Simulation summary

Formula & System & Functional & Remark & Result \\
\hline
amorphous gallium zinc oxide with an atomic Ga:Zn ratio of 2:1 & O atom (bonded to 2 Ga and 1 Zn at 1.81 to 1.98 Å), melt-quench model no. 7, without defects & HSE06 on r2SCAN geometries & such values missed their lab check; a learned potential made the glass & ¹⁷O quadrupole coupling constant (C_Q) 5.61 MHz \\
amorphous gallium zinc oxide with an atomic Ga:Zn ratio of 1:2 & O atom (bonded to 1 Ga and 3 Zn; 3.27 Å from the defect) at interstitial H (charge -1; as a hydroxyl; nearest metals Zn at 2.2 Å, Zn at 2.4 Å, Zn at 2.5 Å, Zn at 2.6 Å and Zn at 2.7 Å) & HSE06 on r2SCAN geometries & such values missed their lab check; a learned potential made the glass; metals trap two of the electrons, and in HSE06 such forms are almost never as stable as charge +1; includes a lasting rearrangement of the glass & ¹⁷O quadrupole coupling constant (C_Q) -2.41 MHz \\
InGaZnO$_{4}$ with an amorphous structure & O atom (bonded to 2 In and 2 Zn; to 2 In and 1 Zn without the defect; 2.67 Å from the defect) at an O vacancy holding one H (charge -1; as H on metal; the missing O was bonded to 1 Ga and 3 Zn; nearest metals Zn at 1.6 Å, Zn at 1.8 Å, Ga at 1.9 Å, Zn at 2.0 Å and In at 3.4 Å) & HSE06 on r2SCAN geometries & such values missed their lab check; a learned potential made the glass; metals trap two of the electrons, and in HSE06 such forms are almost never as stable as charge +1 & ¹⁷O quadrupole coupling constant (C_Q) -3.66 MHz \\
amorphous gallium zinc oxide with an atomic Ga:Zn ratio of 1:1 & O atom (bonded to 1 Ga and 3 Zn; 3.04 Å from the defect) at an O vacancy (charge 0; the missing O was bonded to 1 Ga and 2 Zn; nearest metals Zn at 1.4 Å, Ga at 1.7 Å, Zn at 1.9 Å, Ga at 3.1 Å and Ga at 3.4 Å) & LAK on r2SCAN geometries & such values missed their lab check; a learned potential made the glass & ¹⁷O quadrupole coupling constant (C_Q) 2.76 MHz \\
a-InGaZnO (In:Ga:Zn = 2:3:1) & O atom (bonded to 1 In and 2 Ga; 2.99 Å from the defect) at interstitial H (charge -1; as H on metal; nearest metals Ga at 1.7 Å, Zn at 1.7 Å, Ga at 2.5 Å, In at 3.5 Å and In at 3.6 Å) & r2SCAN meta-GGA & such values missed their lab check; a learned potential made the glass; usually not the lowest form at this charge; includes a lasting rearrangement of the glass; the sign means little, as η is near 1 & ¹⁷O quadrupole coupling constant (C_Q) 4.28 MHz; quadrupolar asymmetry 0.93 \\
a-InGaZnO (In:Ga:Zn = 3:2:1) & O atom (of a hydroxyl; neighbours In at 2.16 Å (which has 6 O), In at 2.30 Å (5 O), In at 2.37 Å (6 O); H at 0.979 Å; 0.98 Å from the defect) at interstitial H (charge +1; as a hydroxyl; nearest metals In at 2.5 Å, In at 2.5 Å, In at 2.6 Å, In at 3.1 Å and Ga at 3.3 Å) & r2SCAN meta-GGA & such values missed their lab check; a learned potential made the glass & ¹⁷O quadrupole coupling constant (C_Q) -5.11 MHz; quadrupolar asymmetry 0.28 \\
amorphous indium zinc oxide with an atomic In:Zn ratio of 5:1 & O atom (bonded to 4 In; 3.15 Å from the defect) (the higher in coupling of 2 such) at an O vacancy (charge 0; the missing O was bonded to 3 In and 1 Zn; nearest metals In at 2.1 Å, Zn at 2.1 Å, In at 2.1 Å, In at 2.4 Å and In at 3.8 Å) & HSE06 on r2SCAN geometries & such values missed their lab check; a learned potential made the glass; it may ionize in a larger cell & ¹⁷O quadrupole coupling constant (C_Q) 1.72 MHz \\
amorphous indium zinc oxide with an atomic In:Zn ratio of 1:5 & O atom (bonded to 4 Zn at 1.92 to 1.98 Å), melt-quench model no. 3, without defects & r2SCAN meta-GGA & such values missed their lab check; a learned potential made the glass; the sign means little, as η is near 1 & ¹⁷O quadrupole coupling constant (C_Q) -2.26 MHz; quadrupolar asymmetry 0.91 \\
amorphous Ga2O3 & O atom (bonded to 3 Ga; 3.61 Å from the defect) (the higher in coupling of 2 such) at interstitial H (charge -1; as a hydroxyl; nearest metals Ga at 2.4 Å, Ga at 2.6 Å, Ga at 3.0 Å, Ga at 3.4 Å and Ga at 3.4 Å) & r2SCAN meta-GGA & such values missed their lab check; a learned potential made the glass; metals trap two of the electrons; includes a lasting rearrangement of the glass & ¹⁷O quadrupole coupling constant (C_Q) 5.93 MHz; quadrupolar asymmetry 0.20 \\
amorphous Ga-Zn oxide (Ga:Zn = 5:1) & O atom (bonded to 2 Ga and 1 Zn; 3.52 Å from the defect) at an O vacancy holding one H (charge -1; as H on metal; the missing O was bonded to 2 Ga and 2 Zn; nearest metals Zn at 1.6 Å, Ga at 1.8 Å, Ga at 2.1 Å, Zn at 2.2 Å and Ga at 3.2 Å) & LAK on r2SCAN geometries & such values missed their lab check; a learned potential made the glass; metals trap two of the electrons & ¹⁷O quadrupole coupling constant (C_Q) -2.34 MHz \\
amorphous Ga-Zn oxide (Ga:Zn = 1:5) & O atom (bonded to 1 Ga and 3 Zn; 2.81 Å from the defect) at an O vacancy holding one H (charge +1; as H on metal; the missing O was bonded to 1 Ga and 2 Zn; nearest metals Ga at 1.7 Å, Zn at 1.9 Å, Zn at 2.1 Å, Ga at 3.2 Å and Zn at 3.2 Å) & HSE06 on r2SCAN geometries & such values missed their lab check; a learned potential made the glass & ¹⁷O quadrupole coupling constant (C_Q) -3.16 MHz \\
amorphous indium gallium oxide with an atomic In:Ga ratio of 1:2 & O atom (bonded to 2 In and 1 Ga; 2.70 Å from the defect) at interstitial H (charge -1; as a hydroxyl; nearest metals Ga at 2.4 Å, Ga at 2.5 Å, Ga at 2.7 Å, Ga at 2.8 Å and In at 3.2 Å) & HSE06 on r2SCAN geometries & such values missed their lab check; a learned potential made the glass; it may ionize in a larger cell; metals trap two of the electrons, and in HSE06 such forms are almost never as stable as charge +1 & ¹⁷O quadrupole coupling constant (C_Q) 4.76 MHz \\